1. MgZn2(AsO4)2 (P21/c): r²SCAN mean on-site force constant Φ_ii of Mg 142 N/m, mean on-site force constant Φ_ii of Zn 176 N/m, mean on-site force constant Φ_ii of As 804 N/m, mean on-site force constant Φ_ii of O 276 N/m
2. Mg3HfZr2N6 (C2/m, no. 12): r²SCAN mean on-site force constant Φ_ii of Mg 124 N/m, mean on-site force constant Φ_ii of Hf 314 N/m, mean on-site force constant Φ_ii of Zr 314 N/m, mean on-site force constant Φ_ii of N 210 N/m
3. LiBa2B5O10 (P21/m, no. 11): r²SCAN mean on-site force constant Φ_ii of Li 97 N/m, mean on-site force constant Φ_ii of Ba 95 N/m, mean on-site force constant Φ_ii of B 595 N/m, mean on-site force constant Φ_ii of O 383 N/m
4. CsGdS2 (P63/mmc, no. 194): r2SCAN+rVV10 mean on-site force constant Φ_ii of Cs 39 N/m, mean on-site force constant Φ_ii of Gd 130 N/m, mean on-site force constant Φ_ii of S 88 N/m
5. NaBrO2·3H2O (P-1, no. 2): r2SCAN+rVV10 mean on-site force constant Φ_ii of Na 65 N/m, mean on-site force constant Φ_ii of H 260 N/m, mean on-site force constant Φ_ii of Br 309 N/m, mean on-site force constant Φ_ii of O 396 N/m
6. InSe (indium(II) selenide) (C2/m, no. 12): r2SCAN+rVV10 mean on-site force constant Φ_ii of In 116 N/m, mean on-site force constant Φ_ii of Se 103 N/m
7. BiGaTeO6 (P312): r²SCAN mean on-site force constant Φ_ii of Bi 140 N/m, mean on-site force constant Φ_ii of Ga 281 N/m, mean on-site force constant Φ_ii of Te 730 N/m, mean on-site force constant Φ_ii of O 218 N/m
8. CaO3 (Aea2): r²SCAN mean on-site force constant Φ_ii of Ca 132 N/m, mean on-site force constant Φ_ii of O 227 N/m
9. chalcopyrite zinc germanium diarsenide (I-42d, no. 122): r²SCAN mean on-site force constant Φ_ii of Zn 107 N/m, mean on-site force constant Φ_ii of Ge 186 N/m, mean on-site force constant Φ_ii of As 171 N/m
10. Ba2YSe3 (C2/m, no. 12): r2SCAN+rVV10 mean on-site force constant Φ_ii of Ba 79 N/m, mean on-site force constant Φ_ii of Y 81 N/m, mean on-site force constant Φ_ii of Se 83 N/m
11. Tl3BSe3 (P21/m, no. 11): r2SCAN+rVV10 mean on-site force constant Φ_ii of Tl 26 N/m, mean on-site force constant Φ_ii of B 229 N/m, mean on-site force constant Φ_ii of Se 113 N/m
12. MnTa2Se4 (C2/m, no. 12): r²SCAN mean on-site force constant Φ_ii of Mn 58 N/m, mean on-site force constant Φ_ii of Ta 231 N/m, mean on-site force constant Φ_ii of Se 148 N/m
13. Cu2MnHfS4 (I-42m, no. 121): r²SCAN mean on-site force constant Φ_ii of Cu 58 N/m, mean on-site force constant Φ_ii of Mn 106 N/m, mean on-site force constant Φ_ii of Hf 271 N/m, mean on-site force constant Φ_ii of S 149 N/m
14. V2O5 (C2/m): r2SCAN+rVV10 mean on-site force constant Φ_ii of V 626 N/m, mean on-site force constant Φ_ii of O 268 N/m
15. Bi3InO6 (R-3): r²SCAN mean on-site force constant Φ_ii of Bi 202 N/m, mean on-site force constant Φ_ii of In 250 N/m, mean on-site force constant Φ_ii of O 129 N/m
16. NbPd2 (Immm, no. 71): r²SCAN mean on-site force constant Φ_ii of Nb 155 N/m, mean on-site force constant Φ_ii of Pd 144 N/m
17. BiTeO4 (C2, no. 5): r²SCAN mean on-site force constant Φ_ii of Bi 178 N/m, mean on-site force constant Φ_ii of Te 511 N/m, mean on-site force constant Φ_ii of O 190 N/m
18. CoMn2O6 (C2/m, no. 12): r2SCAN+U+rVV10 mean on-site force constant Φ_ii of Co 515 N/m, mean on-site force constant Φ_ii of Mn 459 N/m, mean on-site force constant Φ_ii of O 253 N/m
19. CdCON2H4Cl2 (P-1, no. 2): r2SCAN+rVV10 mean on-site force constant Φ_ii of Cd 106 N/m, mean on-site force constant Φ_ii of C 952 N/m, mean on-site force constant Φ_ii of O 416 N/m, mean on-site force constant Φ_ii of N 876 N/m, mean on-site force constant Φ_ii of H 271 N/m, mean on-site force constant Φ_ii of Cl 64 N/m
20. Sr2CaP4 (Fdd2, no. 43): r2SCAN+rVV10 mean on-site force constant Φ_ii of Sr 88 N/m, mean on-site force constant Φ_ii of Ca 70 N/m, mean on-site force constant Φ_ii of P 122 N/m
21. MgFeP2O7 (P-1): r2SCAN+U mean on-site force constant Φ_ii of Mg 155 N/m, mean on-site force constant Φ_ii of Fe 169 N/m, mean on-site force constant Φ_ii of P 1032 N/m, mean on-site force constant Φ_ii of O 370 N/m
22. BaSrAs4 (Pm, no. 6): r2SCAN+rVV10 mean on-site force constant Φ_ii of Ba 78 N/m, mean on-site force constant Φ_ii of Sr 76 N/m, mean on-site force constant Φ_ii of As 100 N/m
23. C6H6CuN2O4 (C2/c, no. 15): r2SCAN+rVV10 mean on-site force constant Φ_ii of Cu 196 N/m, mean on-site force constant Φ_ii of C 850 N/m, mean on-site force constant Φ_ii of O 409 N/m, mean on-site force constant Φ_ii of N 660 N/m, mean on-site force constant Φ_ii of H 228 N/m
24. BaSrLaBiO6 (Pc, no. 7): r²SCAN mean on-site force constant Φ_ii of Ba 103 N/m, mean on-site force constant Φ_ii of Sr 149 N/m, mean on-site force constant Φ_ii of La 162 N/m, mean on-site force constant Φ_ii of Bi 458 N/m, mean on-site force constant Φ_ii of O 134 N/m